compound & symmetry & functional & logarithmic volume derivative of the magnetic moment \\
\hline
Ti2Fe3Sb2 & R3m & r²SCAN & 6.58 \\